Calculated properties

When rhombohedral Ca3Ni13Sr [R3m, No. 160] is calculated with r2SCAN, the elastic shear modulus is 36 GPa and the Young's modulus E is 91 GPa. We ran LDA on monoclinic Cu2Te [C2/m, No. 12] and found that its elastic shear modulus is 25 GPa and its Young's modulus E is 63 GPa. We ran PBEsol on tetragonal CdNi2Y2 [P4/mbm, No. 127] and found that its elastic shear modulus is 36 GPa and its Young's modulus E is 94 GPa. When orthorhombic BrGe5Y3 [Pmmn, No. 59] is calculated with PBEsol, the elastic shear modulus is 46 GPa and the Young's modulus E is 113 GPa. When monoclinic ordered K0.5Li0.5CuSi2O6 [C2/m, No. 12] is calculated with r2SCAN+U, the elastic shear modulus is 29 GPa and the Young's modulus E is 77 GPa. When hexagonal CsN5Zr4 [P6_3/mmc, No. 194] is calculated with r2SCAN+rVV10, the elastic shear modulus is 91 GPa and the Young's modulus E is 231 GPa. We ran r2SCAN on cubic Cu7Pt [Fm-3m, No. 225] and found that its elastic shear modulus is 67 GPa and its Young's modulus E is 178 GPa. When rhombohedral Al3O8V3 [R3m, No. 160] is calculated with r2SCAN, the elastic shear modulus is 112 GPa and the Young's modulus E is 286 GPa. We ran r2SCAN on rhombohedral HfPt6Sn [R-3m, No. 166] and found that its elastic shear modulus is 83 GPa and its Young's modulus E is 222 GPa. When monoclinic ordered ZnBeTe0.5Se1.5 [Pc, No. 7] is calculated with r2SCAN, the elastic shear modulus is 38 GPa and the Young's modulus E is 96 GPa. When orthorhombic B4MoOs [Pmmn, No. 59] is calculated with r2SCAN, the elastic shear modulus is 267 GPa and the Young's modulus E is 630 GPa. When tetragonal Ba3Br2O4Pd2 [I4/mmm, No. 139] is calculated with r2SCAN+rVV10, the elastic shear modulus is 39 GPa and the Young's modulus E is 96 GPa. When orthorhombic AgAuBeO4 [Cmme, No. 67] is calculated with r2SCAN+rVV10, the elastic shear modulus is 50 GPa and the Young's modulus E is 132 GPa. We ran r2SCAN on rhombohedral GeO3Sn [R-3, No. 148] and found that its elastic shear modulus is 27 GPa and its Young's modulus E is 64 GPa. When tetragonal BTa2 [I4/m, No. 87] is calculated with r2SCAN, the elastic shear modulus is 186 GPa and the Young's modulus E is 449 GPa. When TbGa3 [Pm-3m] is calculated with r2SCAN, the elastic shear modulus is 41.1 GPa and the Young's modulus E is 104 GPa. When Ti5Si3O [P63/mcm] is calculated with r2SCAN, the elastic shear modulus is 126 GPa and the Young's modulus E is 304 GPa. When hexagonal GeHf2Sb [P6_3/mmc, No. 194] is calculated with r2SCAN, the elastic shear modulus is 65 GPa and the Young's modulus E is 165 GPa. We ran r2SCAN on Gd4NiHf2O12 [P1] and found that its elastic shear modulus is 84 GPa and its Young's modulus E is 218 GPa. We ran r2SCAN on CsHf11Bi3 [P-3m1] and found that its elastic shear modulus is 16 GPa and its Young's modulus E is 42 GPa. We ran r2SCAN+rVV10 on LiTlBa2Mg4W2O8(PO4)4 [C2] and found that its elastic shear modulus is 41 GPa and its Young's modulus E is 106 GPa. We ran r2SCAN on triclinic Ca5Mo6O30Zn7 [P-1, No. 2] and found that its elastic shear modulus is 19 GPa and its Young's modulus E is 49 GPa. We ran r2SCAN on tetragonal CrO5P [P4/n, No. 85] and found that its elastic shear modulus is 31 GPa and its Young's modulus E is 74 GPa. When triclinic BiNb5O15 [P-1, No. 2] is calculated with r2SCAN, the elastic shear modulus is 57 GPa and the Young's modulus E is 155 GPa. We ran r2SCAN on trigonal Co3FeMnSi [P3m1, No. 156] and found that its elastic shear modulus is 123 GPa and its Young's modulus E is 313 GPa. When hexagonal HfN [P6_3/mmc, No. 194] is calculated with PBEsol, the elastic shear modulus is 189 GPa and the Young's modulus E is 462 GPa. Experimentally, HfN (Fm-3m) has a Young's modulus of 420 GPa (ceramic, 298 K, stoichiometric, porosity unknown). Experimentally, HfN (cubic, Fm-3m) has a shear modulus of 202 GPa. We ran r2SCAN on Mg2SiO4 [Fd-3m] and found that its elastic shear modulus is 131 GPa and its Young's modulus E is 321 GPa. Measurements on it find a shear modulus of 119 GPa (ringwoodite, anhydrous). Measurements on Mg2SiO4 (orthorhombic, Pnma) find a Young's modulus of 201 GPa (293 K, polycrystal average from single-crystal data). When orthorhombic NaNb16O32Sr6 [Pmm2, No. 25] is calculated with r2SCAN, the elastic shear modulus is 53 GPa and the Young's modulus E is 138 GPa. When rhombohedral Ga3Li2Ni2 [R-3m, No. 166] is calculated with r2SCAN, the elastic shear modulus is 35 GPa and the Young's modulus E is 89 GPa. We ran r2SCAN on tetragonal AgAu3InPd5 [P4/mmm, No. 123] and found that its elastic shear modulus is 34 GPa and its Young's modulus E is 96 GPa. When monoclinic CsGa3Te4 [P2/m, No. 10] is calculated with r2SCAN+rVV10, the elastic shear modulus is 8 GPa and the Young's modulus E is 20 GPa. We ran r2SCAN on hexagonal Ag5La [P6/mmm, No. 191] and found that its elastic shear modulus is 27 GPa and its Young's modulus E is 73 GPa.